Computed values

Formula	Symmetry	Method	Net moment [μB/atom]
cubic perovskite MnPbO3	-	r2SCAN+U	0.60
Pt3P2	R-3m	DFT-r2SCAN	0.00